Simulation summary

Q: What does binary-encounter-Bethe (BEB) theory on Hartree-Fock orbitals with an ωB97M-V threshold give for gaseous AlMe3(CO) (name: carbonyltrimethylaluminium) (remark: not checked against measurements)?
A: The electron-impact ionization rate coefficient (Maxwellian electrons, kT = 2 eV) is 4.2e-16 m³/s, the electron-impact ionization rate coefficient (Maxwellian electrons, kT = 3 eV) is 3.2e-15 m³/s, the electron-impact ionization rate coefficient (Maxwellian electrons, kT = 5 eV) is 2e-14 m³/s and the electron-impact ionization rate coefficient (Maxwellian electrons, kT = 10 eV) is 1.1e-13 m³/s.

Q: What does binary-encounter-Bethe (BEB) theory on Hartree-Fock orbitals with an ωB97M-V threshold give for gaseous SnFCl3 (name: trichlorofluorotin) (remark: not checked against measurements)?
A: The electron-impact ionization rate coefficient (Maxwellian electrons, kT = 2 eV) is 1e-16 m³/s, the electron-impact ionization rate coefficient (Maxwellian electrons, kT = 3 eV) is 1.3e-15 m³/s, the electron-impact ionization rate coefficient (Maxwellian electrons, kT = 5 eV) is 1.2e-14 m³/s and the electron-impact ionization rate coefficient (Maxwellian electrons, kT = 10 eV) is 7.3e-14 m³/s.

Task: estimate the binary-encounter-Bethe (BEB) theory on Hartree-Fock orbitals with an ωB97M-V threshold result for gaseous TeCl(OMe) (name: chloro(methoxo)tellurium) (remark: not checked against measurements).
Answer: electron-impact ionization rate coefficient (Maxwellian electrons, kT = 2 eV) 5e-16 m³/s, electron-impact ionization rate coefficient (Maxwellian electrons, kT = 3 eV) 3.3e-15 m³/s, electron-impact ionization rate coefficient (Maxwellian electrons, kT = 5 eV) 1.9e-14 m³/s and electron-impact ionization rate coefficient (Maxwellian electrons, kT = 10 eV) 8.8e-14 m³/s

Q: What does binary-encounter-Bethe (BEB) theory on Hartree-Fock orbitals with an ωB97M-V threshold give for gaseous OtBu (name: tert-butoxyl radical) (remark: not checked against measurements)?
A: The electron-impact ionization rate coefficient (Maxwellian electrons, kT = 2 eV) is 1.1e-16 m³/s, the electron-impact ionization rate coefficient (Maxwellian electrons, kT = 3 eV) is 1.2e-15 m³/s, the electron-impact ionization rate coefficient (Maxwellian electrons, kT = 5 eV) is 1e-14 m³/s and the electron-impact ionization rate coefficient (Maxwellian electrons, kT = 10 eV) is 6.5e-14 m³/s.